Simulation summary

| compound | case | functional | remark | result |
|---|---|---|---|---|
| reaction MoH2(EtCp)2* → MoH2(cyclo[C(CHCH3)CHCHCHCH])(EtCp)* + H* on Mo(110) precovered with 9.1 H per nm² | lateral cell area: 1.75 nm² | r2SCAN+rVV10//rev-vdW-DF2 | the same calculation in rev-vdW-DF2 missed its lab check on clean surfaces' barriers; an adsorbate's ring lies on the surface, and has nearly left its metal | activation barrier from the adsorbed reactant 0.65 eV |
| breakdown of NH2NH already adsorbed on platinum (111) into NH2* and NH* | - | r2SCAN+rVV10//rev-vdW-DF2 | the same calculation in rev-vdW-DF2 missed its lab check | activation barrier from the adsorbed reactant 1.06 eV |
| H loss from SiH2I2* to give SiHI2* and H* on the Si-terminated (112) facet of tetragonal-phase MoSi2 already carrying 5.6 I adatoms per nm² | lateral cell area: 1.24 nm² | RPBE//rev-vdW-DF2 | the surface itself rearranges; the barrier may be far too high, as the path may not begin at the reactant's lowest pose; the layer rearranges into a higher form than its reference, and a lower one may exist; the search may have missed a lower arrangement of the layer; the reactant is unbound in this method, so this means little | activation barrier from the adsorbed reactant 2.53 eV |
| the reaction Al(N(CH3)2)3* → Al(N(CH3)2)2* + N(CH3)2* on Al-terminated θ-CuAl2(001) precovered with 2.2 acac per nm² | 1.83 nm² cell, acac: acetylacetonate | r2SCAN+rVV10//rev-vdW-DF2 | the same calculation in rev-vdW-DF2 missed its lab check on clean surfaces' barriers; the surface itself rearranges; the layer rearranges into a higher form than its reference, and a lower one may exist; the layer has a lower arrangement that the search missed | activation barrier from the adsorbed reactant 1.59 eV |
| the reaction SiH2I2* → SiHI2* + H* on Ni-terminated δ-Ni2Si(100) (axes b < a < c) precovered with 5.7 I per nm² | 1.05 nm² cell | rev-vdW-DF2 | this method missed its lab check on clean surfaces' barriers; an adsorbed state may be short-lived | activation barrier from the adsorbed reactant 0.22 eV |
| reaction Rh(C2H4)2(acac)* → Rh(CH3C(O)CHC(CH2)O)(C2H4)2* + H* on Rh(111) precovered with 5.7 NH per nm² | 1.57 nm² cell, acac: acetylacetonate | optB88-vdW//rev-vdW-DF2 | the same calculation in rev-vdW-DF2 missed its lab check on clean surfaces' barriers; the barrier may be far too high, as the path may not begin at the reactant's lowest pose | activation barrier from the adsorbed reactant 1.47 eV |
| the reaction Ru(CH2CHCHCH2)(PhEt)* → Ru(CH2CHCHCH)(PhEt)* + H* on Ru(10-15) precovered with 1.2 PhEt per nm² | 1.69 nm² cell, PhEt: ethylbenzene | optB88-vdW//rev-vdW-DF2 | the same calculation in rev-vdW-DF2 missed its lab check on clean surfaces' barriers; an adsorbate's ring lies on the surface, and has nearly left its metal | activation barrier from the adsorbed reactant 0.52 eV |
| reaction Al(acac)(CH3)2* → Al(acac)(CH3)* + CH3* on Al-terminated Ni2Al3(10-11) | acac: acetylacetonate | rev-vdW-DF2 | this method missed its lab check | activation barrier from the adsorbed reactant 0.38 eV; energy of the transition state relative to the gas-phase reactant -2.35 eV |